DFT results

Measurements on MnFe2Si (Fm-3m) find a saturation moment per atom of 0.44 μB (L21, spontaneous magnetisation at 4.2 or 5 K). With r2SCAN+SOC, we obtain for full-Heusler MnFe2Si a magnetic moment of 0.75 μB/atom.
Calculations on MgMoBr6 [R-3] with optB88-vdW yield a magnetic moment of 0.25 μB/atom.